DFT results

Task: estimate the DFT-r2SCAN result for tetragonal Pd$_{12}$In$_3$Sn (P4/mmm).
Answer: lattice constant a 3.997 Å and lattice constant c 16.02 Å